First-principles data

Q: What does r2SCAN+rVV10 give for C20H22MnN12O4 (P-1)?
A: The electron effective mass for density of states calculations is 2.6 m₀, the electron effective density of states (Nc) at 300 K is 1.1e+20 cm⁻³, the energy of the next same-spin conduction band above the lowest conduction band is 0.22 eV, the opposite-spin CB edge relative to the overall CB minimum is 0.01 eV, the hole density-of-states effective mass is 14 m₀ and the 300 K effective density of valence-band states NV is 1.3e+21 cm⁻³.

Task: estimate the r2SCAN+rVV10 result for Al1 Br7 Se1 (Pc).
Answer: mean Al Bader volume 5.3 Å3, mean Se Bader volume 18.2 Å3 and mean Br Bader volume 38.1 Å3